Simulation summary

## InAl3Ga2PAs5 [Cm]
r²SCAN results
theoretical band gap: 1.49 eV

## γ-MnO$_2$ [C2/m]
HISS results
remark: not the ground state
theoretical band gap: 3.00 eV
experiment: MnO2 (β): band gap 0.26 eV (thermal gap from intrinsic conduction, intrinsic conductivity vs temperature)

## VWPd4 [P4/mmm]
N12 results
theoretical band gap: 0.00 eV

## Cu$_2$NiLa [P$\bar{1}$]
HSE12s results
theoretical band gap: 0.00 eV

## Al$_2$CuAsSe$_2$ (100) surface [I$\bar{4}$m2], 7.9 Å thick
HSE06 results
theoretical band gap: 0.83 eV

## AuLa$_2$P$_2$O (110) surface [C2/m], 8.0 Å thick
HSEsol+SOC results
theoretical band gap: 0.79 eV

## 1T-VS$_2$
HSE06+D3(BJ) results
remark: doubtful
theoretical band gap: 0.38 eV

## MgMnGe, (100) film, about 8 Å thick
LDA results
theoretical band gap: 0.00 eV

## ordered Hg$_{0.2}$Zn$_{0.8}$Te (100) surface [Imm2], 8.7 Å thick
LDA results
theoretical band gap: 1.50 eV

## W$_8$Nb, slab cut parallel to the (100) plane, roughly 10 Å in thickness, outermost W sites occupied by Ta
HSE06 results
theoretical band gap: 0.00 eV

## SrCoSi [P4/nmm], (100) surface, 3.9 Å film
HSE06 results
theoretical band gap: 0.00 eV

## ZnCdMg$_2$S$_4$ [Cm]
HSE06 results
theoretical band gap: 3.29 eV

## Li2NiO2 [P-3m1], (0001) surface, 9.9 Å film
HSE12s results
theoretical band gap: 3.44 eV

## Ru$_2$VNb (110) surface [P4/mmm], 8.2 Å thick
HISS results
theoretical band gap: 0.00 eV

## Ga$_2$CaB$_2$O$_7$ [R$\bar{3}$c]
PBEsol results
theoretical band gap: 3.99 eV

## UAsTe (100) surface [P4/nmm], 10.2 Å thick
LDA results
theoretical band gap: 0.00 eV
experiment: bulk UAsTe (UGeTe type, I4/mmm): band gap 0 eV (metallic, no gap)

## Pt$_2$I$_3$Br$_2$Cl [P1]
HSE06 results
theoretical band gap: 1.01 eV

## NiSe$_2$ (110) surface [I4$_1$/amd], 9.7 Å thick
HISS results
theoretical band gap: 0.00 eV

## H$_4$NCl [P$\bar{4}$3m]
HSE06 results
theoretical band gap: 6.45 eV

## stannite Cu2HgSiTe4 [I-42m], (100) surface, 6.1 Å film
PBEsol results
theoretical band gap: 0.66 eV

## MgRb$_2$CsBr$_5$ (100) surface [Immm], 7.9 Å thick
HISS results
theoretical band gap: 4.51 eV

## CaPS$_3$ [C2/m], two-dimensional (2D) nanosheet, 2 layers thick
rev-vdW-DF2 results
theoretical band gap: 2.51 eV

## GaAlNb$_6$C$_2$ [Amm2]
SOGGA results
theoretical band gap: 0.00 eV

## Mg5Zn [R32], (10-10) surface, 9.2 Å film
HSE06 results
theoretical band gap: 0.00 eV